Simulation summary

Crystal, Symmetry, System, Functional, Result
(11-20)-oriented In2AlSb3 surface, P3m1, 9.1 Å film, HSE06@PBE, calculated band gap 1.26 eV
Al3GaP4, P-43m, -, GFN1-xTB (tight binding), compression modulus 64 GPa
(001)-oriented RuNiGe2 surface, P21, 14.2 Å film, GGA-PBEsol, electronic DOS in a window of about ±0.2 eV centered on the Fermi energy 0.537 states/eV per atom
(11-20)-oriented ordered AlP0.4As0.6 surface, R3m, 4.0 Å film, r²SCAN, ionisation energy 6.08 eV
RuCuAl4, I422, "neutral Cu-on-Ru antisite, 24-atom cell, from the pure elements", PET-OMat-S (machine-learned potential), defect formation energy 1.35 eV
ordered ZrSTe0.25Se0.75, -, 2D sheet, revPBE, ionisation energy 5.37 eV
Sb3As, R-3m, "Va_Sb^{0} center, under +1.5% of biaxial strain in the (0001) plane, 32-atom cell", optB88-vdW, calculated occupied-unoccupied gap 0.000 eV
GaSb (gallium antimonide), -, "(110) thin film, about 11 Å thick, with P for the outermost Sb", GGA-PBE, electron affinity (EA) 4.59 eV